The Au_Si-Cr_i complex in diamond cubic Si (space group #227) (charge -1, spin 2, about Cs symmetry, nucleus: Si with 4 Si at 2.31 to 2.36 Å, 4.8 Å from the atom with the most spin, mean of 2 alike) was studied in DFT-HSE06 (remark: sensitive to the k-mesh; the isotropic part lacks core polarization), where its ²⁹Si isotropic hf coupling (Axx + Ayy + Azz)/3 equals -7.24 MHz and its anisotropic HF interaction constant b for ²⁹Si (defined by A∥ = a + 2b) equals -0.08 MHz. Within r2SCAN with semicore states, an O atom (bonded to 2 In and 2 Ga at 1.89 to 2.43 Å) in a-In-Ga-O (cation ratio In:Ga = 1:2) (defect-free, quenched sample 3) (remark: such values missed their lab check; a learned potential made the glass; the sign means little, as η is near 1) is found to have a NQCC C_Q for ¹⁷O of 2.17 MHz. Si-terminated CoSi2(111)/β-Si3N4(0001) coincidence interface with Ti on the Co site (one solute atom per 0.49 nm², matched at 4:1 surface cells, rotated by 0°, Si3N4 strained by -1.2% and -1.2%) was studied in RPBE (remark: not checked against measurements; an idealized interface, with no sites tried inside the Si3N4; depends on the coverage, as the cell is narrow), where its segregation energy from its most stable form, off the lattice sites beside an empty Co site, in bulk CoSi2 (negative if bound) (most stable site) equals -0.46 eV. An ordered monolayer of the carboxylic acid C13H10O2 (R-COOH → RCOO* + ½ H2, R = biphenyl-4-yl) on pristine Au(111) was studied in rev-vdW-DF2 (remark: this kind of calculation missed its lab check; without the herringbone reconstruction), where its energetically most favorable coverage on a per-molecule basis (out of 3.43, 3.92 and 4.58) equals 4.58 molecules/nm². Pt_Ga in cubic GaAl3P4 (space group #215) (an ordered alloy) was studied in DFT-r2SCAN (remark: this charge state isn't settled), where its Bader charge on Pt for defect charge state q = +1 equals -0.25 e, its Bader charge on Pt for defect charge state q = 0 equals -0.22 e and its Bader charge on Pt for defect charge state q = -1 equals -0.29 e. An O atom (bonded to 4 In; 2.99 Å from the defect) (the lower in coupling of 2 such) at an O vacancy with one H 2.8 Å away (charge -1; as H on metal; the missing O was bonded to 2 In and 1 Zn; the metals nearest to the vacant site are In at 1.8 Å, Zn at 1.9 Å, In at 2.5 Å, Zn at 2.7 Å and In at 3.6 Å) in amorphous In-Zn oxide (In:Zn = 5:1) was studied in DFT-r2SCAN (remark: such values missed their lab check; a learned potential made the glass; it may ionize in a larger cell; metals trap two of the electrons, and in HSE06 such forms are almost never as stable as charge +1), where its NQCC C_Q for ¹⁷O equals -1.81 MHz and its electric field gradient asymmetry parameter equals 0.77. interfacial Cu replacing Sc in the CSL-matched Al3Sc/3C-SiC (111)/(111) interface with Si-terminated 3C-SiC (one solute atom per 1.16 nm², matched at 4:13 surface cells, rotated by 13.9°, SiC strained by 4.1% and 4.1%) was studied in RPBE (remark: the same calculation in r2SCAN missed its lab check; an idealized interface, with no sites tried inside the SiC; the conductor would break within itself first; includes a transfer of charge that parted faces wouldn't have), where its Δ(2γ_int) per solute atom in the Rice-Wang model, solute on the SiC fracture surface (negative = embrittling) equals 1.44 eV. Pd_Mg in rock salt MgO (net spin 0 μB at charge +2 and 1 μB at charge +1) was studied in DFT-HSE06 (remark: the carrier changes its orbital on the way; from an extrapolated curve; such barriers missed their lab check, and real ones can be far lower), where its classical thermal barrier for electron capture from the 1D configuration-coordinate model, starting charge state +2 equals 2.05 eV. RP-phase Sr5Ti4O13 co-doped with 2 La at the Sr site and 2 Sc at the Ti site per 2 f.u. (lowest arrangement found, stress-free, space group P-1) was studied in r2SCAN+rVV10 (remark: not checked against measurements), where its ⟨Sc–X⟩ bond length equals 2.065 Å, its shortest Sc bond length equals 2.043 Å, its effective CN of Sc atoms equals 6, its maximum Sc displacement from the ideal position equals 0.06 Å and its maximum O displacement from the ideal position equals 0.45 Å. Rhodium impurity atoms dissolved in hexagonal Ti (space group #194) was studied in PBEsol on r2SCAN geometries (remark: the same calculation in r2SCAN missed its lab check on differences between solutes; this route is in doubt), where its Q_vac (equilibrium, from the most stable site) equals 2.72 eV. Within DFT-r2SCAN, In-deficient site (V_In) with 3 H added, close to the a-HfO2/a-In2O3 interface (3.0 Å into the amorphous In2O3 from interface 1) (remark: one site in one model; includes a wider rearrangement of the stack; not checked against measurements) is found to have an E_reaction (passivation, H2 reservoir) at EF = E_midgap of amorphous In2O3, negative for exothermic of -6.14 eV. the reaction Ni(dmap)2* → Ni(dmap)* + dmap* on Al/Ni-terminated NiAl(110) precovered with 7.3 CH3 per nm² (1.64 nm² cell, dmap: 1-dimethylamino-2-propoxide) was studied in rev-vdW-DF2 (remark: this method missed its lab check on clean surfaces' barriers; only an estimate, as no saddle converged; DFT didn't follow the whole path), where its forward activation barrier from the adsorbed reactant equals 2.01 eV and its saddle-point energy with respect to the gaseous reactant equals 1.21 eV. An ordered monolayer of the phosphonic acid C12H11O3P (R-PO(OH)2 → RPO3H* + ½ H2, R = biphenyl-4-yl) on pristine Ta(110) (4.35 molecules per nm², 2 per cell) was studied in BEEF-vdW on rev-vdW-DF2 geometries (remark: not checked against measurements), where its ΔE_rxn per molecule (vs uncoated surface + gas, negative if favourable) equals -3.04 eV and its WF of the uncoated surface equals 5.00 eV. Within HISS, an O vacancy with added N near the interface of amorphous Al2O3 on amorphous InGaZnO4 (1.2 Å into the amorphous Al2O3 from interface 1) (remark: one site in one model; the passivant doesn't stay bonded at the defect; includes a wider rearrangement of the stack; an unsure charge correction; its depth differs with its charge; the same calculation in HSE06 missed its lab check) is found to have a (+5/+4) charge transition level above the VBM of amorphous InGaZnO4 of 1.20 eV. Within DFT-HSE06, fluorine interstitial in a-InGaZnO4 (mean over 4 sites with 1 Ga + 1 Zn around the defect's anion) (remark: a learned potential made the glass; not checked against measurements; a lower hop is often missed; one hop doesn't show how mobile it is) is found to have a lowest Em for one F hop, q = -1 of 0.75 eV. Sb on S's site in Zn4SeS3 (space group P-43m) (an ordered alloy, in the growth that favours it most, with chemical potentials relative to the elements of -0.15 eV for Sb and -1.97 eV for S) was studied in r2SCAN with HSE06 band edges (remark: not checked against measurements), where its charge-state +2 formation energy (EF at the VB maximum) equals 0.49 eV, its charge-state +1 formation energy (EF at the VB maximum) equals 0.63 eV, its charge-state -1 formation energy (EF at the VB maximum) equals 2.93 eV and its defect formation energy at mid-gap equals 1.41 eV.